DFT results

cubic In2O3, Hf_In-Va_In, net charge -2, on 6-fold In (In–O distance 2.18 Å) and 6-fold In (In–O distances 2.13 to 2.23 Å) sites by DFT (r2SCAN) (remark: such values missed their lab check, which had only other elements) → In 3d ΔBE (initial state, defective minus perfect crystal, 2-atom average at 2.9 Å from the defect center) -0.80 eV, In 3d ΔBE (initial state, defective minus perfect crystal, 2-atom average at 4.4 Å from the defect center) -0.99 eV, initial-state In 3d core-level shift ΔE_B with respect to the perfect crystal for the atom at 5.0 Å from the defect centre -1.01 eV